Compound & System & Method & Remark & Result \\
\hline
single Sr atom on suspended h-BN monolayer with a tetravacancy centred on one N whose 6 edge atoms are substituted by O & - & rev-vdW-DF2 on r2SCAN+rVV10 geometries & the same calculation in r2SCAN+rVV10 missed its lab check & E$_{bind}$ at the most favourable binding site, free-atom reference, positive when bound 1.28 eV; energy of the lowest-energy site referenced to the adatom on the pristine sheet -1.05 eV \\
gas-phase dissociation GeMe3(tBu) → GeMe3 + tBu & - & PBE0-D3(BJ)//ωB97X-D3(BJ) & not checked against measurements & energy required to break the bond at T = 0 K 2.89 eV \\
fcc Al(111) / Si-terminated fluorite NiSi2(111) junction & stacking from bottom to top, 13:7 coincidence cell, strain ≤ 0.5%, close-packed rows rotated by 5° from one crystal to the next & r²SCAN & an idealized interface & vertical spacing between the top Al plane and the bottom NiSi$_2$ plane 2.15 Å; interfacial Al-Si bond length (shortest), lower Al and upper NiSi$_2$ 2.46 Å; interfacial Al-Ni bond length (shortest), lower Al and upper NiSi$_2$ 2.73 Å \\
tricarbonyl(2,3-dimethylbutadiene)ruthenium adsorbed on β-Si3N4(0001) with 6.0 NH2 and 6.0 NH per nm² & associative (non-dissociative) adsorption at 0.67 nm⁻² & rev-vdW-DF2//r2SCAN+rVV10 & not checked against measurements & electronic adsorption energy ΔE$_{ads}$, exothermic negative -0.50 eV \\